DFT results

r2SCAN+D3(BJ)-ATM gives the Ag₅ZrSc₄ (110) surface [P4/mmm] (9.5 Å thin film) an E_surf of 1.4 J m-2.
MVS gives the (0001) surface of V3Ru2Fe2 [R-3m] (17.7 Å film) (remark: doubtful) an electron work function of 4.2 eV.
r2SCAN predicts that the (100) surface of Pd7In [I4/mmm] (9.8 Å film) has a D(E) averaged from about 0.2 eV below to about 0.2 eV above E_F of 1.197 states/eV per atom.
r2SCAN+D3(BJ) predicts that the AuSrP (100) surface [I4₁md] (8.5 Å thin film) has a D(E) averaged from about 0.2 eV below to about 0.2 eV above E_F of 0.368 states/eV per atom.
PBEsol gives CaTaNbRu3 [I4/mmm] a longitudinal sound speed in the polycrystalline material of 5.029 km/s, a S-wave velocity of the polycrystalline material of 2.780 km/s and a Debye temperature (elastic) of 360.0 K.
PET-OMat-S (machine-learned potential) gives the neutral Zr vacancy in Zr₂O [P3̄1m] (Zr-rich limit, 27-atom supercell) a formation enthalpy of 2.0 eV.
HSE06 gives Cu₄Ge₂SeSTe₄ [Cm] (remark: doubtful: it includes the strain energy of another functional's geometry) a ΔH_f of -0.2 eV per atom.
PBEsol predicts that Hf₃Cd₂MgN₆ [P31m] has a directionally averaged hole effective mass (harmonic mean) of 0.426 m0 and a ΔE_mix vs. P3m1 MgHfN₂ and P3m1 CdHfN₂ of -2.535 meV/atom.
HSE12s predicts that the Al₄InAs₃Sb₂ (010) surface [Imm2] (8.4 Å thin film) has an ionization potential (IP) of 5.4 eV.
LDA gives a (100) film of ZrTiAg (about 9 Å thick) a D(E) averaged from about 0.2 eV below to about 0.2 eV above E_F of 1.233 states/eV per atom.
r2SCAN+rVV10 gives the NaICl₂ (112̄0) surface [P6₃/mmc] (10.9 Å thin film) a calculated direct gap E_g,dir of 1.945 eV.
optB88-vdW gives a thin film exposing the (100) face of Ni₂Pt₆Nb (approximately 11 Å thick, indexed in the unit cell of the ordered structure) a calculated E_g of 0.0 eV.
PBEsol predicts that Rh substituting for Sr (10-fold site) in Sr3V2O8 [R-3m] (1 in 6) (remark: doubtful: differences from other cells or methods may come from unequal k-meshes, smearings or other settings) has a highest spin moment of any atom of 2.018 μ_B.
HISS+SOC predicts that the Ba₄SiGe (112̄0) surface [R3̄m] (13.9 Å thin film) (remark: doubtful: it includes the strain energy of another functional's geometry) has an E_surf of 0.5 J m-2.
HSE06 predicts that In₃PdCa₃Ge₂ [P31m] has a D(E) averaged from about 0.4 eV below to about 0.4 eV above E_F of 0.256 states/eV per atom.
r2SCAN+SOC predicts that Au substituting for Pt in Zr4PtGa3 [Pmm2] (1 in 4) has a D(E) averaged from about 0.4 eV below to about 0.4 eV above E_F of 0.633 states/eV per atom.
r2SCAN gives Ni₂MnSc₂ [C2/m] a D(E) averaged from about 0.4 eV below to about 0.4 eV above E_F of 0.714 states/eV per atom and a highest spin moment of any atom of 3.798 μ_B.
PBEsol gives the (110) surface of rock-salt AgBr [Fm-3m] (14.0 Å film) an ionization potential (IP) of 5.3 eV. In the lab, AgBr (Fm-3m) shows an ionisation energy of 6 eV (p-type).
PBEsol gives Co₄Ir₄ZrHf₃Sc₄ [P4̄3m] a ΔH_f of -0.7 eV per atom.
MACE-MPA-0 (machine-learned potential) predicts that InNi₄Pd [F4̄3m] has a bulk modulus B of 158 GPa.
PBEsol predicts that Al-site Ga (5-fold site) in Al₂Cu₃CoTi₂ [Pm] (1/8 substitution) has a D(E) averaged from about 0.4 eV below to about 0.4 eV above E_F of 0.689 states/eV per atom.
r2SCAN gives Zn substituting for Ga in Ca5InGa2 [I4/mcm] (25% Zn) a unit-cell edge length a of 8.087 Å, a c of 14.87 Å, an average distance from the dopant site to its nearest neighbor of 2.462 Å and a relative variation of the volume per atom of -0.040 %.
PBEsol+DMFT predicts that the PdCo₄ (112̄0) surface [R3̄m] (5.1 Å thin film) has a largest paramagnetic-state d-shell local moment at long times of 1.591 μ_B, a largest equal-time local magnetic moment of any d shell of 1.882 μ_B and a mass enhancement m*/m of 3.734.
r2SCAN0 gives As-site P (site 1 of 7) in Al₇InAs₇Sb [Cm] (1/21 substitution) a calculated maximum gap around the Fermi energy of 2.749 eV and a calculated electronic gap between occupied and empty levels of 2.749 eV.
mBEEF gives neutral antisite Pd on the Sn sublattice in SnPd₅Y [P4/mmm] (28-atom supercell, referenced to the pure elements) (remark: doubtful: it includes the strain energy of another functional's geometry) a formation enthalpy of 3.2 eV.
PBEsol predicts that Al-site Si (next to 2 As and 2 P) in Al₃InP₂As₂ [P4̄m2] (1/12 substitution) has a calculated maximum gap around the Fermi energy of 1.071 eV and a calculated electronic gap between occupied and empty levels of 0.000 eV.
SOGGA predicts that a neutral Si vacancy (site 1 of 3) in Ti13Si3 [Pmm2] (32-atom cell, Si-rich) (remark: doubtful: it includes the strain energy of another functional's geometry) has a formation enthalpy of 4.5 eV.
r2SCAN gives the neutral Ga vacancy (site 2 of 2) in AlGa₂N₃ [P31m] (36-atom simulation cell) a M_tot per cell of 3 μ_B and a highest spin moment of any atom of 0.598 μ_B.
vdW-DF3-opt2 gives the Zr₂HfCa₃N₆ (100) surface [C2/m] (14.1 Å thin film) an ionization potential (IP) of 3.6 eV.
PBEsol+D3(BJ) predicts that SnZn₂Cu₄GeSe₈ [C2] (remark: doubtful: it includes the strain energy of another functional's geometry) has a ΔH_f of -0.3 eV per atom.
PBEsol gives Rh-site Pd in Rh₂Pu [Fd3̄m] (1/16 substitution) an energy of substitution of 0.0 eV.
PBEsol gives a neutral Ge interstitial in GeSi2 [Pmna] (24-atom cell, Si-rich) a formation enthalpy of 3.0 eV.